formula, space group, case, functional, remark, result
Pt8In2P, "Cmmm, #65", -, mBEEF, -, DOS near E_F (about ±0.4 eV) 0.439 states/eV per atom
Ag2AlAsS4, "P1, #1", "Zn_As, 1 in 4", DFT-LDA, doubtful: it includes the strain energy of another functional's geometry, ΔE_sub -1.18 eV
RbNbCl6 (11-20), "R-3, #148", 9.4 Å film, r²SCAN, -, surface energy per unit area 0.05 J/m^2
CuFeCoGe2, P2/c, -, r²SCAN, -, DOS near E_F (about ±0.4 eV) 0.570 states/eV per atom
BaAuZn2Si (100), "I4mm, #107", 8.8 Å film, HSE, doubtful: it includes the strain energy of another functional's geometry, surface energy per unit area 0.77 J/m^2
ZnCdV2O7, "C2, #5", -, PET-OMAD-S (machine-learned potential), doubtful: the cell and its end members may not have kept one structure, alloy formation enthalpy from the C2/m parent compounds Cd2V2O7 and Zn2V2O7 5.413 meV/atom
Na3BiO4, "P2/c, #13", -, r²SCAN, -, minimum atomic pair distance r_min 2.058 Å
La2Pd4P3 (100), "I-4m2, #119", 4.2 Å film, r2SCAN+SOC, doubtful: it includes the strain energy of another functional's geometry, surface energy per unit area 1.37 J/m^2
ordered Hf0.8Zr0.2S2, "P-3m1, #164", "neutral V_S (site 2 of 5), 60-atom cell, from the pure elements", DFT-LDA, doubtful: it includes the strain energy of another functional's geometry, formation energy E_f 4.32 eV
Ag4CuS2, "R-3m, #166", -, DFT-LDA, "doubtful: the average over energy may be far from the value at the Fermi level itself, and can even change the other way", DOS near E_F (about ±0.2 eV) 0.337 states/eV per atom
BaSrMg2Bi4, "I4mm, #107", -, r²SCAN, -, minimum optical phonon frequency ω_min at the Γ point (imaginary modes negative) -87.98 1/cm
NbAu4, -, "(0001)-cut slab, about 12 Å thick ({111} on the underlying cubic axes), with Ag for the outermost Au", PBEsol+SOC, -, electron work function 4.56 eV